DD-r²SCAN predicts that the Sn–F complex (Sn_Si–Fᵢ) in c-silicon (spin state with total moment 1 μB for defect charge 0 and 0 μB for defect charge -1, metastable form of the defect at charge 0) (remark: one charge is never the lowest (negative U)) has an acceptor ionization energy (0/-) of 0.28 eV and a (0/-) defect level below the bottom of the conduction band of 0.87 eV. r²SCAN with HSE06 band edges + a hydrogenic model with r²SCAN's band mass predicts that an Au interstitial defect in zinc-blende cadmium sulphide [F4̄3m, No. 216] (remark: a lower state may be missing; spin-orbit coupling matters here, and is left out; less sure for a partly filled d or f shell) has a (+/0) defect level above the top of the valence band of 2.08 eV and a donor ionization energy (+/0) of 0.03 eV.